We ran DFT (r2SCAN) on La3Ag5Zn6 (No. 12) and found that its mean density of states in a window of roughly ±0.4 eV centred on E_F is 0.551 states/eV per atom.

We ran AM05 on HfPd14Ag (No. 123) and found that its mean density of states in a window of roughly ±0.4 eV centred on E_F is 1.159 states/eV per atom.